Computed values

La6AsP3Se2 (space group C2), +0.8% biaxial strain in the (100) plane by DFT-r2SCAN -> density of states within about 0.4 eV of the Fermi level 0.338 states/eV per atom, energy relative to the unstrained cell 1.360 meV/atom, mean in-plane stress, positive in tension 0.957 GPa
Zr2TaRu6In3 (space group Cmmm) by rev-vdW-DF2 -> density of states within about 0.4 eV of the Fermi level 0.527 states/eV per atom
Na2N2Cl (space group C2/m) by DFT-PBEsol -> density of states within about 0.4 eV of the Fermi level 0.413 states/eV per atom, highest zone-centre vibration of the computed cell 1882 cm⁻¹
Pd5Cd (space group P2/m) by HSEsol -> density of states within about 0.4 eV of the Fermi level 0.633 states/eV per atom
Hf2CrIn (space group Cmmm) by DFT-PBEsol -> density of states within about 0.4 eV of the Fermi level 0.719 states/eV per atom
ordered Sc2Te1.75S1.25 (space group C2), in the Sc8Se7S5 lattice by BEEF-vdW -> density of states within about 0.4 eV of the Fermi level 0.118 states/eV per atom
NiGe2 (space group Fm-3m) by DFT-r2SCAN (remark: doubtful) -> density of states within about 0.4 eV of the Fermi level 0.306 states/eV per atom
V3MoSe2Te6 (space group P3m1), in the W3MoSe2Te6 lattice by DFT (LDA) -> density of states within about 0.4 eV of the Fermi level 0.702 states/eV per atom, spin polarisation near the Fermi level -5.67 %, largest spin moment on one atom 0.566 μB
ZrMoSe4 (space group Pmmn) by GFN1-xTB (tight binding) (remark: doubtful: it relaxed to a cell whose proportions differ from the given one's by over 8%) -> density of states within about 0.4 eV of the Fermi level 0.691 states/eV per atom
WV2 (space group I4_1/amd) by DFT-HSE06 -> density of states within about 0.4 eV of the Fermi level 0.406 states/eV per atom
WTi5C3N3 (space group P4mm) by r2SCAN+SOC -> density of states within about 0.4 eV of the Fermi level 0.304 states/eV per atom
V3ZrS5Te3 (space group P3m1), in the Hf3ZrS5Te3 lattice by rVV10 -> density of states within about 0.4 eV of the Fermi level 0.773 states/eV per atom, spin polarisation near the Fermi level 72.00 %, largest spin moment on one atom 1.435 μB